Computed values

Sn2GeTe3 [P-3m1], +2% biaxial strain in the (0001) plane, other dimensions held
functional: GGA-PBEsol
E_strain: 6.095 meV per atom
⟨σ_∥⟩ (tension positive): 1.706 GPa

In2Ga2SSe3 [P3m1], +1% biaxial strain in the (0001) plane
functional: PBE+D3(BJ)
E_strain: 1.408 meV per atom
⟨σ_∥⟩ (tension positive): 0.853 GPa